{"formula": "tetragonal B2La2N2PdRh", "sg": "P-4m2", "xc": "DFT-HSE06", "N(E) within ~0.2 eV of EF [states/eV per atom]": 0.216, "GH [GPa]": 78.03, "polycrystalline Young's modulus (Hill) [GPa]": 202.1, "elastic stiffness coefficient c11 [GPa]": 237.1, "elastic stiffness coefficient c12 [GPa]": 119.0, "elastic stiffness coefficient c13 [GPa]": 118.7}